DFT results

Within RPBE//rev-vdW-DF2, the reaction of RuO4 vapor with 4 equiv of CO gas yielding solid ruthenium and 4 equiv of CO2 gas (remark: this method missed its lab check, putting depositions too far uphill) is found to have a ZPE-uncorrected reaction energy (electronic energies only) of -8.78 eV, a Gibbs free energy change at 200 °C for gaseous reactants and products each at 1 bar of -7.51 eV, a Gibbs free energy change at 300 °C for gaseous reactants and products each at 1 bar of -7.30 eV and a Gibbs free energy change at 400 °C for gaseous reactants and products each at 1 bar of -7.09 eV.
the reaction 3 AlH3(N(CH3)3)(g) + MoF6(g) → Mo(s) + 3 AlHF2(g) + 3 N(CH3)3(g) + 3 H2(g) was studied in r²SCAN+rVV10//rev-vdW-DF2 (remark: this method missed its lab check, putting depositions too far uphill), where its ZPE-uncorrected reaction energy (electronic energies only) equals -4.87 eV, its Gibbs free energy change at 200 °C for gaseous reactants and products each at 1 bar equals -8.54 eV, its Gibbs free energy change at 300 °C for gaseous reactants and products each at 1 bar equals -9.24 eV and its Gibbs free energy change at 400 °C for gaseous reactants and products each at 1 bar equals -9.95 eV.
the reaction Ir(CH2CHCH2)3(g) + 21 N2O(g) → Ir(s) + 9 CO2(g) + 9/2 H2(g) + 21 N2(g) + 3 H2O(g) was studied in optB88-vdW//rev-vdW-DF2 (remark: this method missed its lab check, putting depositions too far uphill), where its ZPE-uncorrected reaction energy (electronic energies only) equals -51.53 eV, its Gibbs free energy change at 200 °C for gaseous reactants and products each at 1 bar equals -63.75 eV, its Gibbs free energy change at 300 °C for gaseous reactants and products each at 1 bar equals -65.95 eV and its Gibbs free energy change at 400 °C for gaseous reactants and products each at 1 bar equals -68.19 eV.